Computed values

crystal & space group & system & functional & result \\
\hline
PtRbCsH$_4$ & I-4m2 & -1% uniaxial strain along [100] & PBEsol & volume 22 Å³ per atom \\
GeSeS & P4/mbm & - & HISS+SOC & D(E) averaged from about 0.4 eV below to about 0.4 eV above E$_F$ 0.026 states/eV per atom \\